According to HSE06, tetragonal CsK2OsO4 (No. 119) has a largest local spin magnetic moment μ_spin of 0.690 Bohr magnetons.
According to r2SCAN, the (001) surface of MgMnF4 (C2/c) (5.5 Å film) has a largest local spin magnetic moment μ_spin of 4.413 Bohr magnetons.